Simulation summary

r2SCAN gives Cd3HgSSe3 (Amm2) an orientationally averaged effective hole mass (harmonic average) of 0.169 m_e.